DFT results

MgAl₂S₄ (magnesium thioaluminate) (space group I4̄2m); PBEsol, fully quasi-harmonic; average linear CTE at 300 K from full quasi-harmonic PBEsol calculations 6.2 ×10⁻⁶ K⁻¹
TlEr (space group Pm3̄m); DFT (PBEsol); average linear CTE at 300 K from full quasi-harmonic PBEsol calculations 18.7 ×10⁻⁶ K⁻¹; degree of compensation of positive thermal expansion by NTE modes at T = 300 K, calculated with PBEsol 0.0 %
B2 YZn (space group Pm-3m); DFT (PBEsol); average linear CTE at 300 K from full quasi-harmonic PBEsol calculations 12.3 ×10⁻⁶ K⁻¹; degree of compensation of positive thermal expansion by NTE modes at T = 300 K, calculated with PBEsol 2 %; absolute value of the temperature derivative of pressure at constant volume and 300 K, calculated with PBEsol 2.31 MPa/K
Heusler Ni2ZrIn (space group Fm-3m); DFT (PBEsol); average linear CTE at 300 K from full quasi-harmonic PBEsol calculations 13.1 ×10⁻⁶ K⁻¹; degree of compensation of positive thermal expansion by NTE modes at T = 300 K, calculated with PBEsol 0.0 %
CuLaSi (space group P6₃/mmc); DFT (PBEsol); average linear CTE at 300 K from full quasi-harmonic PBEsol calculations 10.3 ×10⁻⁶ K⁻¹; degree of compensation of positive thermal expansion by NTE modes at T = 300 K, calculated with PBEsol 4 %
RhSmSi₃ (space group I4mm); DFT (PBEsol); average linear CTE at 300 K from full quasi-harmonic PBEsol calculations 9.4 ×10⁻⁶ K⁻¹
Sr2PdPtP2 (space group Imm2); PBEsol, fully quasi-harmonic; average linear CTE at 300 K from full quasi-harmonic PBEsol calculations 12.4 ×10⁻⁶ K⁻¹
Al₂La₂I (space group P6₃/mmc); PBEsol, fully quasi-harmonic; average linear CTE at 300 K from full quasi-harmonic PBEsol calculations 13.9 ×10⁻⁶ K⁻¹
Cu₃Ge₄As₇ (space group R3); DFT (PBEsol); average linear CTE at 300 K from full quasi-harmonic PBEsol calculations 6.4 ×10⁻⁶ K⁻¹; degree of compensation of positive thermal expansion by NTE modes at T = 300 K, calculated with PBEsol 26 %
CaCu4P2 (space group P42/mnm); DFT (PBEsol); average linear CTE at 300 K from full quasi-harmonic PBEsol calculations 17.0 ×10⁻⁶ K⁻¹; degree of compensation of positive thermal expansion by NTE modes at T = 300 K, calculated with PBEsol 0.0 %
La3TiSb5 (space group P63/mcm); DFT (PBEsol); average linear CTE at 300 K from full quasi-harmonic PBEsol calculations 14.1 ×10⁻⁶ K⁻¹; degree of compensation of positive thermal expansion by NTE modes at T = 300 K, calculated with PBEsol 0.0 %; mismatch between the PBEsol mean linear thermal expansion coefficient over 300–1000 K and 8 × 10⁻⁶ K⁻¹ 5.4 ×10⁻⁶ K⁻¹
Au₃Sr₂Ge₅ (space group Ibam); DFT (PBEsol); average linear CTE at 300 K from full quasi-harmonic PBEsol calculations 18.5 ×10⁻⁶ K⁻¹; degree of compensation of positive thermal expansion by NTE modes at T = 300 K, calculated with PBEsol 4 %
Pb₃NiLu₅ (space group P6₃/mcm); DFT (PBEsol); average linear CTE at 300 K from full quasi-harmonic PBEsol calculations 14.3 ×10⁻⁶ K⁻¹; degree of compensation of positive thermal expansion by NTE modes at T = 300 K, calculated with PBEsol 0.0 %; mean linear CTE mismatch vs 21 × 10⁻⁶/K at 300 K (PBEsol) 7.7 ×10⁻⁶ K⁻¹
Ti₃NaN₄ (space group C2/m); PBEsol, fully quasi-harmonic; average linear CTE at 300 K from full quasi-harmonic PBEsol calculations 13.4 ×10⁻⁶ K⁻¹
ordered Hf₀.₅Zr₀.₅ (space group P6̄m2); PBEsol, fully quasi-harmonic; average linear CTE at 300 K from full quasi-harmonic PBEsol calculations 6.6 ×10⁻⁶ K⁻¹
Zr₅Sb₃P (space group P6₃/mcm); DFT (PBEsol); average linear CTE at 300 K from full quasi-harmonic PBEsol calculations 10.8 ×10⁻⁶ K⁻¹; degree of compensation of positive thermal expansion by NTE modes at T = 300 K, calculated with PBEsol 0.0 %